Calculated properties

1. TeO3 (P6322), Nb substituting for Te, 1 in 12: r2SCAN+D3(BJ)-ATM net spin magnetisation per cell 1 μB, largest atomic spin magnetic moment 0.098 μB
2. Sc4IrAg3 (R-3m), neutral Ag vacancy (next to 3 Ag, 3 Ir and 8 Sc), 32-atom cell, from the pure elements: optB88-vdW (remark: doubtful: it includes the strain energy of another functional's geometry) defect formation energy 1.1 eV
3. CaZnAl (C2/m, #12), Mg(Zn) defect, 1 in every 12 substituted: HSE06 hybrid DFT substitution energy 0.3 eV
4. Ta2ReS5Se (Cm, #8), neutral V(Ta) defect, 36-atom supercell, referenced to the pure elements: OFR2 (remark: doubtful: it includes the strain energy of another functional's geometry) defect formation energy 6.7 eV
5. WTi2IrO8 (Cmm2), neutral O vacancy (site 3 of 4), 24-atom cell, from the pure elements: SCAN+rVV10 (remark: doubtful: it includes the strain energy of another functional's geometry) defect formation energy 4.7 eV
6. K2MnGeF6 (R-3, #148), Al(Ge) defect, 1 in every 4 substituted: r2SCAN+rVV10 (remark: doubtful) net spin magnetisation per cell 21 μB
7. BaSr3Sb2O (I4mm, #107), (100) face, film 12.4 angstroms in thickness: GGA-PBEsol work function Φ 2.8 eV
8. Y2Ni4CuAs3 (P-4m2, #115): r2SCAN meta-GGA unit-cell parameter a 4.020 Å, c-axis length 9.504 Å
9. stannite copper cadmium germanium selenide, As(Se) defect, 1 in every 16 substituted: GGA-PBEsol substitution energy 1.0 eV
10. BaRhBiO6 (P312, #149), neutral Ba(i) defect, 27-atom supercell, referenced to the pure elements: vdW-DF2 (remark: doubtful: it includes the strain energy of another functional's geometry) defect formation energy -4.1 eV
11. La2PtGa (P21/m, #11), (010) face, film 6.5 angstroms in thickness: r2SCAN meta-GGA density of states within about 0.2 eV of the Fermi energy 0.992 states/eV per atom
12. iron disilicide (P4/mmm, #123), vanadium incorporated on the silicon sublattice, 1 in every 16 substituted: GGA-PBEsol substitution energy 1.1 eV
13. HfNbSn2S8 (Pm, #6), freestanding sheet, 1-layer slab: r2SCAN+D3(BJ) work function Φ 5.8 eV
14. Zr2InAl (P4/mmm), (110) surface, 6.5 Å film: r2SCAN meta-GGA ⟨dNN⟩ 2.984 Å, z_max − z_min of the slab's atomic positions 4.483 Å, closest atom–atom distance 2.902 Å
15. Ru3NiAl6 (Amm2, #38), neutral V(Ru) defect (next to 9 Al, 1 Ni and 4 Ru), 30-atom host supercell: r2SCAN meta-GGA average nearest-neighbor outward relaxation at the defect site -0.035 Å, greatest distance moved by any host atom 0.205 Å
16. BeZn4Se3Te2 (Imm2): HSE06 hybrid DFT enthalpy of formation -0.7 eV/atom
17. Mn2IrAl (F-43m, #216): SCAN+rVV10 (remark: doubtful) spin polarization near EF -8.08 %
18. B19 TiPd (Pmma, #51), Hf(Ti) defect, 1 in every 16 substituted: GGA-PBEsol density of states within about 0.4 eV of the Fermi energy 1.147 states/eV per atom
19. NpNi2 (C2/m), La substituting for Np, 1 in 12: PET-OMat-S (machine-learned potential) (remark: doubtful) substitution energy -0.1 eV
20. indium tantalate (Cmmm, #65): r2SCAN meta-GGA enthalpy of formation -2.6 eV/atom
21. Sc3PdGa2, (101) film, about 9 Å thick ({310} on the underlying cubic axes), with Al for the outermost Ga: r2SCAN meta-GGA work function Φ 3.5 eV
22. ZrNiGe (Pnma, #62), (001) face, film 10.9 angstroms in thickness: PET-OMAD-S (machine-learned potential) surface energy γ 2.4 J/m^2
23. Pt2Al3 (P-3m1, #164), Pb(Al) defect (11-fold site), 1 in every 27 substituted: r2SCAN+rVV10 substitution energy 2.5 eV
24. Fe4Pt3Ni (P4/mmm, #123): r2SCAN meta-GGA enthalpy of formation -0.3 eV/atom
25. In3Ga3PSb5 (Pmm2), neutral Ga-on-Sb antisite (site 2 of 3), 24-atom cell, from the pure elements: SevenNet-0 (machine-learned potential) defect formation energy 0.7 eV
26. RhPtAl2 (Cmmm, #65), neutral V(Al) defect, 32-atom host supercell: SCAN+rVV10 density of states within about 0.4 eV of the Fermi energy 0.270 states/eV per atom
27. Hf5IrGa2 (Fmmm, #69), neutral V(Ir) defect, 32-atom host supercell: HISS density of states within about 0.4 eV of the Fermi energy 0.670 states/eV per atom
28. Co4PdNi (P3m1, #156): EAM (force field) lowest optical-branch frequency at the BZ center (negative for an imaginary mode) 56.71 cm^-1
29. Fe3Co3Ni (R3m), (11-20) surface, 4.9 Å film: GGA-PBEsol density of states within about 0.2 eV of the Fermi energy 1.084 states/eV per atom, spin polarization near EF -60.66 %, largest atomic spin magnetic moment 2.925 μB
30. TiTa2Ge6 (C222, #21): SOGGA (remark: doubtful: it includes the strain energy of another functional's geometry) enthalpy of formation -0.5 eV/atom
31. BaSrCu2Si2 (P-3m1, #164), (11-20) face, film 8.2 angstroms in thickness: r2SCAN meta-GGA surface energy γ 0.9 J/m^2
32. Ti2CSi (P63/mmc): mBEEF density of states within about 0.4 eV of the Fermi energy 0.379 states/eV per atom